Calculated properties

We ran PBEsol on In2AlP3 (indium aluminum phosphide) [C2/m] and found that its density of states within about 0.2 eV of the Fermi energy is 0.310 states/eV per atom.
When Al [Pm-3n] is calculated with rMS-RPBEl (remark: doubtful), the density of states within about 0.2 eV of the Fermi energy is 0.364 states/eV per atom.